At the r2SCAN level, the sodium scandium molybdenum oxide NaScMo2O8 [P-3m1] shows a main component Vzz of the EFG tensor at Na of -1.02 ×10²¹ V/m², a ηQ(Na) of 0.00, an unsigned quadrupole coupling constant (QCC) of Na of 2.56 MHz, a highest ν_NQR(Na) of 1.28 MHz, a main component Vzz of the EFG tensor at Sc of -1.65 ×10²¹ V/m² and a ηQ(Sc) of 0.00.
According to r2SCAN, GeO2 [I-42d] has an energy offset between the first and second valence bands of 0.00 eV.
According to r²SCAN+U, the calcium tantalum tungsten oxide Ca2TaWO6 [R3] has a TCW of -157 K.
At the r2SCAN level, the Sc-Zr-Zn-Ga compound ScZrZn2Ga2 [P-3m1] shows a minimum Zn–Ga interatomic distance of 2.46 angstrom, a minimum Sc–Ga interatomic distance of 2.94 angstrom and a minimum Zr–Zn interatomic distance of 2.97 angstrom.
At the r²SCAN shifted to the HSE06 gap level, CaMg2OsH8 [P-3m1] shows an ordinary refractive index at 589 nm of 2.14 and an index of refraction along c at a wavelength of 589 nm of 2.11.
According to r²SCAN + SOC, Li3LaP2 [P-3m1] has a SOC-induced split-off energy of the valence band of 0.068 eV, a SOC-induced valence-band spin splitting of 0.00 meV, a k-linear spin-splitting coefficient of the valence band of 0.00 eV Å, a spin splitting of the conduction band of 0.00 meV and a k-linear conduction-band spin-splitting coefficient of 0.00 eV Å.
At the r2SCAN level, BaMgZn2F8 [P-1] shows a mean Bader basin volume V_Bader of Ba of 25.4 Å3, a mean Bader basin volume V_Bader of Mg of 4.6 Å3, a mean Bader basin volume V_Bader of Zn of 10.3 Å3 and a mean Bader basin volume V_Bader of F of 14.7 Å3.
According to r²SCAN+rVV10, the thallium bismuth chloride Tl3Bi2Cl9 [P321] has a basal-plane hole effective mass of 2.9 m₀ and a mh* along c of 0.61 m₀.